First-principles data

- SrZrSeO6 (P312): DFT (PBEsol) elastic constant C13 51.59 GPa, elastic constant C33 103.9 GPa, elastic constant C44 38.30 GPa, Poisson's ratio (Hill average) 0.308, longitudinal speed of sound in a polycrystal 5.764 km/s, transverse speed of sound in a polycrystal 3.038 km/s
- HfPtAu2 (P4/mmm): hybrid DFT (HSE06) elastic constant C13 158.9 GPa, elastic constant C33 174.4 GPa, elastic constant C44 4.19 GPa, Poisson's ratio (Hill average) 0.483, longitudinal speed of sound in a polycrystal 3.171 km/s, transverse speed of sound in a polycrystal 0.568 km/s
- Cu3TaSe3Te (R3m): DFT (PBEsol) elastic constant C13 26.96 GPa, elastic constant C33 71.87 GPa, elastic constant C44 29.41 GPa, Poisson's ratio (Hill average) 0.237, longitudinal speed of sound in a polycrystal 3.302 km/s, transverse speed of sound in a polycrystal 1.938 km/s
- ScRhPd2 (P4/mmm): DFT (PBEsol) elastic constant C13 149.3 GPa, elastic constant C33 252.0 GPa, elastic constant C44 104.8 GPa, Poisson's ratio (Hill average) 0.314, longitudinal speed of sound in a polycrystal 5.348 km/s, transverse speed of sound in a polycrystal 2.783 km/s
- Hf2MoAg (P4/mmm): DFT (PBEsol) elastic constant C13 111.8 GPa, elastic constant C33 159.8 GPa, elastic constant C44 56.76 GPa, Poisson's ratio (Hill average) 0.347, longitudinal speed of sound in a polycrystal 4.043 km/s, transverse speed of sound in a polycrystal 1.959 km/s
- ordered Hg0.25Mg0.75S (R3m): DFT (PBEsol) elastic constant C13 40.52 GPa, elastic constant C33 90.77 GPa, elastic constant C44 15.09 GPa, Poisson's ratio (Hill average) 0.366, longitudinal speed of sound in a polycrystal 4.750 km/s, transverse speed of sound in a polycrystal 2.187 km/s
- HfTiMoPd (P4mm): DFT (PBEsol) elastic constant C13 118.8 GPa, elastic constant C33 273.9 GPa, elastic constant C44 50.96 GPa, Poisson's ratio (Hill average) 0.345, longitudinal speed of sound in a polycrystal 4.842 km/s, transverse speed of sound in a polycrystal 2.356 km/s
- MgSc2O (R-3m): DFT (PBEsol) elastic constant C13 37.36 GPa, elastic constant C33 149.9 GPa, elastic constant C44 30.26 GPa, Drude plasma energy (mean over directions) 2.776 eV, Drude plasma energy (in the basal plane) 2.986 eV, Drude plasma energy (along c) 2.300 eV
- RbCsSc2Te4 (P-6m2): DFT (PBEsol) elastic constant C13 20.39 GPa, elastic constant C33 61.89 GPa, elastic constant C44 21.14 GPa, Poisson's ratio (Hill average) 0.257, longitudinal speed of sound in a polycrystal 3.359 km/s, transverse speed of sound in a polycrystal 1.922 km/s
- CdZn5S4Se2 (P3m1): hybrid DFT (HSE06) elastic constant C13 40.34 GPa, elastic constant C33 126.9 GPa, elastic constant C44 24.22 GPa, Poisson's ratio (Hill average) 0.312, longitudinal speed of sound in a polycrystal 4.786 km/s, transverse speed of sound in a polycrystal 2.501 km/s
- LiCd2GaS4 (I-42m): HSE03 elastic constant C13 44.27 GPa, elastic constant C33 67.83 GPa, elastic constant C44 31.14 GPa, Poisson's ratio (Hill average) 0.320, longitudinal speed of sound in a polycrystal 4.487 km/s, transverse speed of sound in a polycrystal 2.309 km/s
- TaPdNi2Ge2 (P4mm): DFT (PBEsol) elastic constant C13 167.3 GPa, elastic constant C33 291.8 GPa, elastic constant C44 53.57 GPa, largest spin moment on one atom 0.112 μB, Poisson's ratio (Hill average) 0.364, longitudinal speed of sound in a polycrystal 4.945 km/s